Simulation summary

We ran SevenNet-l3i5 (machine-learned potential) on Au2In2PbSb in R3m and found that its bulk modulus B is 46 GPa.
We ran SG4 on NbIrLi in No. 189 and found that its formation energy from the elements is -0.17 eV per atom.